DFT results

SrAu8Bi3 [P3m1, no. 156] by r²SCAN → Au–Au nearest-neighbor distance 2.82 angstrom, d_NN(Au–Bi) 3.12 angstrom, d_NN(Sr–Au) 3.31 angstrom
Pt5Cu2Sn [Pbam, no. 55] by r²SCAN → d_NN(Pt–Cu) 2.67 angstrom, d_NN(Pt–Sn) 2.69 angstrom
Sr4SbAsN [Cmcm, no. 63] by r2SCAN+rVV10 → d_NN(Sr–N) 2.49 angstrom, d_NN(Sr–As) 3.23 angstrom, d_NN(Sr–Sb) 3.27 angstrom
MgMoF6 [C2/m, no. 12] by r2SCAN+U+rVV10 → d_NN(Mo–F) 1.94 angstrom, d_NN(Mg–F) 1.96 angstrom
K2LiCrBr6 [P-3m1, no. 164] by r2SCAN+U+rVV10 → d_NN(Cr–Br) 2.52 angstrom, d_NN(Li–Br) 2.65 angstrom, d_NN(K–Br) 3.49 angstrom
C12H16BrNO3 [P-1] by r2SCAN+rVV10 → d_NN(C–H) 1.08 angstrom, d_NN(C–O) 1.21 angstrom, d_NN(C–N) 1.40 angstrom, d_NN(C–Br) 2.00 angstrom
CsAcVS4 [P21/m, no. 11] by r2SCAN+rVV10 → d_NN(V–S) 2.18 angstrom, d_NN(Ac–S) 3.01 angstrom, d_NN(Cs–S) 3.57 angstrom
KNaPb2Br6 [R3, no. 146] by r2SCAN+rVV10 → d_NN(Na–Br) 2.95 angstrom, d_NN(Pb–Br) 2.99 angstrom, d_NN(K–Br) 3.16 angstrom